DFT-r2SCAN predicts that Ni3ZnC (space group No. 221) has a centroid of the occupied nickel d states of -2.14 eV.